Simulation summary

## a-InGaZnO$_{4}$ (cooling rate 3 K/ps), O atom (of a hydroxyl; neighbours Ga at 1.94 Å (which has 4 O), Zn at 2.08 Å (4 O), In at 2.46 Å (5 O); H at 0.979 Å; 0.98 Å from the defect) at interstitial H (charge -1; as a hydroxyl; nearest metals Ga at 2.4 Å, In at 2.4 Å, Zn at 2.4 Å, In at 2.7 Å and Ga at 3.4 Å)
r²SCAN ΔSCF results
remark: a learned potential made the glass; metals trap two of the electrons, and in HSE06 such forms are almost never as stable as charge +1; includes a lasting rearrangement of the glass; without the cell's charged background, about 0.2 eV higher per unit of positive charge
O 1s binding energy relative to the average for oxygen in the defect-free film: 2.14 eV

## a-SiO$_{2}$ with OH coverage of 4.1 nm⁻², O atom (in a molecule with no bond to the surface; bonded to H and P) of intact adsorbed BuPO3H2, coverage 0.69 per nm²
PBEsol ΔSCF on r²SCAN+rVV10 geometries results
remark: not checked against measurements; one small patch, and a learned potential made the glass; the surface is metastable, as it has a lower form
core-level O 1s binding-energy shift (relative to O bonded to H and P in gaseous BuPO3H2): 0.01 eV